Computed values

gaseous NiCl2(OMe2), name: dichloro(dimethyl ether)nickel
functional: ωB97M-V//ωB97X-D3(BJ)
nickel 3d content of the orbital containing the added electron in the fragmented negative ion: 88 %
chlorine 3p content of the orbital containing the added electron in the fragmented negative ion: 11 %
root-mean-square radius of the orbital occupied by the excess electron in the dissociated anion: 1.1 Å

gaseous NiCl2(OH2), name: aquadichloronickel
functional: ωB97M-V//ωB97X-D3(BJ)
nickel 3d content of the orbital containing the added electron in the fragmented negative ion: 88 %
chlorine 3p content of the orbital containing the added electron in the fragmented negative ion: 11 %
root-mean-square radius of the orbital occupied by the excess electron in the dissociated anion: 1.1 Å